Simulation summary

formula & case & theory & remark & result \\
\hline
amorphous indium-gallium oxide (1:5 In:Ga) & Ga atom (bonded to 5 O; 2.63 Å from the defect) at an O vacancy holding one H (charge -1; as H on metal; the missing O was bonded to 1 In and 2 Ga; nearest metals Ga at 1.6 Å, In at 1.7 Å, Ga at 2.2 Å, Ga at 3.3 Å and In at 3.4 Å) & HSE06 on r²SCAN geometries & such values missed their lab check; a learned potential made the glass; metals trap two of the electrons, and in HSE06 such forms are almost never as stable as charge +1; includes a lasting rearrangement of the glass & nuclear quadrupole coupling constant C_Q of ⁷¹Ga 16.1 MHz \\
amorphous In-Ga-Zn oxide (In:Ga:Zn = 1:4:1) & Ga atom (bonded to 5 O; 3.13 Å from the defect) at an O vacancy (charge +2; the missing O was bonded to 1 In, 1 Ga and 1 Zn; nearest metals Ga at 2.0 Å, Zn at 2.3 Å, In at 2.8 Å, Ga at 3.1 Å and Zn at 3.1 Å) & HSE06 on r²SCAN geometries & such values missed their lab check; a learned potential made the glass; includes a lasting rearrangement of the glass & nuclear quadrupole coupling constant C_Q of ⁷¹Ga 16.8 MHz \\
amorphous gallium-zinc oxide (5:1 Ga:Zn) & Ga atom (bonded to 4 O at 1.83 to 1.98 Å), quenched sample no. 8, free of defects & LAK on r²SCAN geometries & such values missed their lab check; a learned potential made the glass & nuclear quadrupole coupling constant C_Q of ⁷¹Ga -26.2 MHz \\
amorphous Ga$_2$O$_3$ & Ga atom (bonded to 4 O; 3.66 Å from the defect) at interstitial H (charge -1; as H on metal; nearest metals Ga at 1.6 Å, Ga at 2.0 Å, Ga at 3.1 Å, Ga at 3.6 Å and Ga at 3.6 Å) & LAK on r²SCAN geometries & such values missed their lab check; a learned potential made the glass; usually not the lowest form at this charge & nuclear quadrupole coupling constant C_Q of ⁷¹Ga 16.3 MHz \\
amorphous In-Ga-Zn oxide (In:Ga:Zn = 1:1:2) & Ga atom (bonded to 4 O at 1.80 to 1.88 Å), defect-free, quenched sample 8 & LAK on r²SCAN geometries & such values missed their lab check; a learned potential made the glass & nuclear quadrupole coupling constant C_Q of ⁷¹Ga -11.8 MHz \\
amorphous Ga-Zn oxide (Ga:Zn = 2:1) & Ga atom (bonded to 4 O; 3.60 Å from the defect) at an O vacancy holding one H (charge +1; as H on metal; the missing O was bonded to 3 Ga; nearest metals Ga at 1.6 Å, Ga at 2.2 Å, Ga at 2.7 Å, Zn at 3.2 Å and Ga at 3.5 Å) & LAK on r²SCAN geometries & such values missed their lab check; a learned potential made the glass & nuclear quadrupole coupling constant C_Q of ⁷¹Ga 17.0 MHz \\
amorphous In-Ga oxide (In:Ga = 1:2) & Ga atom (bonded to 5 O at 1.86 to 2.03 Å), defect-free, quenched sample 8 & LAK on r²SCAN geometries & such values missed their lab check; a learned potential made the glass; the sign means little, as η is near 1 & nuclear quadrupole coupling constant C_Q of ⁷¹Ga 13.0 MHz \\
amorphous indium-gallium oxide (1:1 In:Ga) & Ga atom (bonded to 4 O; 3.45 Å from the defect) at an O vacancy (charge +2; the missing O was bonded to 1 In and 2 Ga; nearest metals In at 2.4 Å, Ga at 2.9 Å, In at 3.3 Å, Ga at 3.4 Å and Ga at 3.5 Å) & LAK on r²SCAN geometries & such values missed their lab check; a learned potential made the glass; includes a lasting rearrangement of the glass & nuclear quadrupole coupling constant C_Q of ⁷¹Ga 11.2 MHz \\
amorphous Ga-Zn oxide (Ga:Zn = 1:1) & Ga atom (bonded to 4 O at 1.81 to 1.92 Å) (the highest in coupling of 6 such), defect-free, quenched sample 3 & r²SCAN with semicore states & such values missed their lab check; a learned potential made the glass & nuclear quadrupole coupling constant C_Q of ⁷¹Ga 23.9 MHz \\
amorphous indium-gallium oxide (2:1 In:Ga) & Ga atom (bonded to 4 O at 1.83 to 1.87 Å), quenched sample no. 8, free of defects & LAK on r²SCAN geometries & such values missed their lab check; a learned potential made the glass & nuclear quadrupole coupling constant C_Q of ⁷¹Ga 14.8 MHz \\
amorphous gallium-zinc oxide (1:2 Ga:Zn) & Ga atom (with a share of the trapped electrons; neighbours O at 1.90, 1.91 and 1.93 Å; nearest metal Zn at 2.60 Å; 5.35 Å from the defect) at interstitial H (charge -1; as a hydroxyl; nearest metals Zn at 2.5 Å, Zn at 2.6 Å, Ga at 2.7 Å, Zn at 2.7 Å and Ga at 2.7 Å) & LAK on r²SCAN geometries & such values missed their lab check; a learned potential made the glass; metals trap two of the electrons, and in HSE06 such forms are almost never as stable as charge +1; includes a lasting rearrangement of the glass; the sign means little, as η is near 1 & nuclear quadrupole coupling constant C_Q of ⁷¹Ga -21.9 MHz; asymmetry parameter of the nuclear quadrupole interaction 0.93 \\
amorphous InGaZnO$_4$ & Ga atom (bonded to 4 O; 3.34 Å from the defect) at interstitial H (charge -1; as H on metal; nearest metals Ga at 1.7 Å, Zn at 1.7 Å, Zn at 2.7 Å, Ga at 3.3 Å and Ga at 3.3 Å) & LAK on r²SCAN geometries & such values missed their lab check; a learned potential made the glass; usually not the lowest form at this charge; includes a lasting rearrangement of the glass & nuclear quadrupole coupling constant C_Q of ⁷¹Ga -12.4 MHz \\